Calculations on the Zr-Co-Ni-Pt compound Zr8Co2NiPt [P422, no. 89] with PET-OMat-S (machine-learned potential) yield a bulk modulus of 116 GPa. With MACE-MPA-0 (machine-learned potential), we obtain for the Pd-Au-Zn compound Pd2AuZn6 [P-62m, no. 189] a bulk modulus of 101 GPa. With PET-OMat-S (machine-learned potential), we obtain for the Nb-Mo compound Nb5Mo3 [Pmm2, no. 25] a bulk modulus of 199 GPa. With PBEsol, we obtain for the rhenium silicide Re3Si4 [I4/mmm, no. 139] a bulk modulus of 270 GPa. With HSE06, we obtain for Pd2ZnAl [P4/mmm] a bulk modulus of 151 GPa. With PBEsol, we obtain for the Ba-Au-In-Sn compound BaAu2InSn [I-4m2, no. 119] a bulk modulus of 67 GPa. With SevenNet-0 (machine-learned potential), we obtain for the Zr-Ti-Cu compound Zr2TiCu [P4/mmm, no. 123] (remark: doubtful: it relaxed to a cell whose proportions differ from the given one's by over 8%) a bulk modulus of 114 GPa. With PBEsol, we obtain for the Li-La-Ag compound LiLaAg2 [R-3m, no. 166] a bulk modulus of 54 GPa. Calculations on VGaO2 [R-3m] with MACE-MPA-0 (machine-learned potential) (remark: doubtful: it relaxed to a cell whose proportions differ from the given one's by over 8%) yield a bulk modulus of 87 GPa. Calculations on the Fe-Pt-Pd compound Fe2PtPd [P4/mmm, no. 123] with PBEsol yield a bulk modulus of 215 GPa. Calculations on ScTi2B6 [P6/mmm] with PBEsol yield a bulk modulus of 242 GPa. With Stillinger-Weber (force field), we obtain for Hg3ZnSe3Te [Pm, no. 6] a bulk modulus of 53 GPa. Calculations on MgCdZn3Se5 [Imm2] with PBEsol yield a bulk modulus of 58 GPa. Calculations on the lanthanum gallium germanide La2GaGe [Fm-3m, no. 225] with SevenNet-l3i5 (machine-learned potential) (remark: doubtful: the cell is unstable against strain in DFT) yield a bulk modulus of 59 GPa. With PBEsol, we obtain for the Ti-Rh compound Ti3Rh [Cmcm, no. 63] a bulk modulus of 157 GPa. With Stillinger-Weber (force field), we obtain for the cadmium mercury zinc sulfide CdHgZn2S4 [R3m, no. 160] a bulk modulus of 82 GPa. With MACE-MPA-0 (machine-learned potential), we obtain for the Nb-Ni compound NbNi4 [I4/m, no. 87] a bulk modulus of 208 GPa. With LDA, we obtain for the calcium indium chloride CaInCl3 [Cmcm, no. 63] a bulk modulus of 30 GPa. Calculations on the tantalum niobium nitride Ta2NbN3 [Ima2, no. 46] with PET-OMat-S (machine-learned potential) yield a bulk modulus of 301 GPa. With PBEsol, we obtain for Mn6ZnGaSn4 [P6/mmm] a bulk modulus of 88 GPa. Calculations on LiBaInSb2 [I-4m2] with PBEsol yield a bulk modulus of 38 GPa. With MACE-MPA-0 (machine-learned potential), we obtain for double antiperovskite Na6OSI2 a bulk modulus of 22 GPa. Calculations on the gallium aluminum antimonide Ga5AlSb6 [C222, no. 21] with PET-OMat-S (machine-learned potential) yield a bulk modulus of 47 GPa. With PET-OMat-S (machine-learned potential), we obtain for the Fe-Rh-Al-Ga compound FeRh3AlGa [I4/mmm, no. 139] a bulk modulus of 184 GPa. With PET-OMat-S (machine-learned potential), we obtain for the yttrium silver phosphide YAg3P [P4mm, no. 99] a bulk modulus of 75 GPa. Calculations on the rubidium scandium bromide RbSc2Br7 [Cmmm, no. 65] with PBEsol yield a bulk modulus of 33 GPa. Calculations on V2NP [P63/mmc, no. 194] with PET-OMAD-S (machine-learned potential) yield a bulk modulus of 225 GPa. With PBEsol, we obtain for the Ca-Ag-Zn compound CaAg3Zn2 [P6/mmm, no. 191] a bulk modulus of 82 GPa. With r²SCAN+rVV10, we obtain for SnGeSc2S5 [R3m] a bulk modulus of 29 GPa. Calculations on the Ag-Zn-Al compound AgZn2Al [Pmmn, no. 59] with PBEsol yield a bulk modulus of 98 GPa. With PET-MAD-S 1.6 (machine-learned potential), we obtain for Ca2SbH [P4/nmm, no. 129] a bulk modulus of 42 GPa. With PBEsol, we obtain for Ta4WRu3 [P4/mmm] a bulk modulus of 269 GPa.